| Compound | Symmetry | Case | Method | Remark | Result |
|---|---|---|---|---|---|
| (010) CoFe<sub>3</sub>Ni<sub>6</sub> surface | P2<sub>1</sub>/m, #11 | 8.0 Å thick | r2SCAN | - | average DOS within approximately ±0.2 eV of the Fermi level 0.661 states/eV per atom; spin polarization near E<sub>F</sub> -61.18 %; highest spin moment of any atom 3.208 μB |
| CHf<sub>3</sub>N<sub>4</sub>Zr<sub>2</sub> | C2/m, #12 | Pb replacing Zr, 1 out of 6 | SCAN+rVV10 | doubtful: it includes the strain energy of another functional's geometry | substitutional energy 7.32 eV |
| Cu<sub>6</sub>InZn<sub>6</sub> | C2/m, #12 | neutral In antisite on the Cu site (site 2 of 2), 26-site supercell, all Δμ = 0 relative to the elemental phases | rev-vdW-DF2 | doubtful: it includes the strain energy of another functional's geometry | formation energy E<sub>f</sub> 1.56 eV |
| Pd5Ni | P4/mmm | (110) surface, 5.8 Å film | HISS | - | calculated band-gap energy 0.00 eV |
| SnZr<sub>2</sub> | - | (100)-oriented film, about 8 Å thick, with lead in place of the outermost tin | PBEsol | - | mean nearest-neighbor separation 2.925 Å; thickness between the outermost atoms 6.687 Å; first-neighbor distance from a substitutional site to the film's host atoms 3.011 Å |
| ordered Mg<sub>0.2</sub>Cd<sub>0.8</sub>O | - | (001)-oriented film, about 9 Å thick, with calcium in place of the outermost cadmium | LDA | - | ionisation energy 4.36 eV |
| Ag<sub>2</sub>Ba<sub>3</sub>CuIn<sub>3</sub>Mg<sub>6</sub> | Fmm2, #42 | - | LDA | - | average DOS within approximately ±0.4 eV of the Fermi level 0.646 states/eV per atom |
| Sc3Rh2In3 | P-62m | Al substituting for In, 1 in 9 | HSE06 | - | average DOS within approximately ±0.4 eV of the Fermi level 0.494 states/eV per atom |
| CHf<sub>4</sub>N<sub>3</sub> | P4/mmm, #123 | neutral C vacancy defect, 32 atoms/cell | r2SCAN+rVV10 | - | average DOS within approximately ±0.4 eV of the Fermi level 0.272 states/eV per atom |
| Ti8Al2C3N3 | P3m1 | - | r2SCAN+D3(BJ)-ATM | - | average DOS within approximately ±0.4 eV of the Fermi level 0.404 states/eV per atom |
| CuIn<sub>4</sub>Ni | - | (101)-oriented film, film thickness ~7 Å, {111}-oriented with respect to the parent cubic axes, Al in place of the outermost In | r2SCAN | - | workfunction 4.00 eV |
| LaP<sub>2</sub>Y | R-3m, #166 | - | r2SCAN+SOC | doubtful: it includes the strain energy of another functional's geometry | formation enthalpy -1.84 eV per atom |
| As<sub>2</sub>Se<sub>3</sub> | C2/m, #12 | vanadium replacing As (3-fold site), 1 out of 12 | TPSS | - | net spin magnetic moment per cell 2 μB; highest spin moment of any atom 1.842 μB |
| Sc2InN3 | Pmmm | neutral Sc vacancy (site 2 of 3), 48-atom cell, from the pure elements | mBEEF | doubtful: it includes the strain energy of another functional's geometry | formation energy E<sub>f</sub> 9.34 eV |
| AlNiPdTi | F-43m, #216 | - | PBEsol | - | incompressibility 176 GPa |
| Al<sub>6</sub>Ba<sub>2</sub>CuPd | R-3m, #166 | neutral Al antisite on the Cu site, 40 atoms/cell | TPSS | - | average DOS within approximately ±0.4 eV of the Fermi level 0.314 states/eV per atom |